DFT results

FeCoPt2Ni2 [P-6m2], superlattice with 1/1 periodicity by PBEsol => net moment 1.14 μB/atom
La2FeRuGe2 [P-4m2], superlattice with 1/1 periodicity by r2SCAN+rVV10 => density of states within about 0.4 eV of the Fermi level 0.749 states/eV per atom
NbIr3 [P63/mmc] by PBEsol => density of states within about 0.4 eV of the Fermi level 0.408 states/eV per atom
HfMoTa2O8 [P2/m], superlattice with 1/1 periodicity by PBEsol+DMFT => largest lasting moment of a d shell in the paramagnet 0.201 μB, largest instantaneous moment of a d shell 1.599 μB
Ta2NiRh [Pmm2], 3 + 3 superlattice by r2SCAN+rVV10 => volume 14.8 Å³/atom
AlB2-type chromium diboride by HISS => net moment 0.76 μB/atom
CdZn5Se3S3 [R3], superlattice with 2/2 periodicity by GLLB-SC => hole mass (harmonic mean over directions) 0.398 m_e
WBC [P2/m], superlattice with 1/1 periodicity by PBEsol => elastic Debye temperature 710.4 K
MgCdTe2 [P-6m2], superlattice with 4/4 periodicity by r2SCAN => density of states within about 0.4 eV of the Fermi level 0.135 states/eV per atom
GeIBr [P-3m1], superlattice with 4/4 periodicity by r2SCAN+rVV10 => volume 32.3 Å³/atom
MnSnNi6 [P4/mmm], superlattice with 1/1 periodicity by PBEsol+DMFT => calculated band gap 0.00 eV
TaWRh4Ni2 [Cm], superlattice with 2/2 periodicity by HSE06 => energy of formation -0.41 eV/atom
MgZrCo2Ni2 [Imm2], superlattice with 1/1 periodicity by rVV10 => energy of formation -0.31 eV/atom
Co2PtGa3 [P4/mmm] by r2SCAN => lattice constant a 2.776 Å, lattice constant c 9.817 Å, density 11.46 g/cm³, mean distance to the nearest neighbour 2.517 Å, mean distance from Ga to its 13 nearest neighbours 2.661 Å
B2 PtAl by HSE06 => density of states within about 0.4 eV of the Fermi level 0.265 states/eV per atom
Ti2MoCo [P4/mmm] by HSE06 => calculated band gap 0.00 eV